Formula  Symmetry  Case  Theory  Remark  Result
Pb$_2$HfTiO$_6$  Pmm2  +1.5% strain applied along the [010] axis  r2SCANh  -  calculated band-gap energy 3.49 eV
TaNbW$_2$  C2/m  C2/m configuration, 44% heteroatomic pairs  SCAN  doubtful: it includes the strain energy of another functional's geometry  formation energy from the elements -0.04 eV atom⁻¹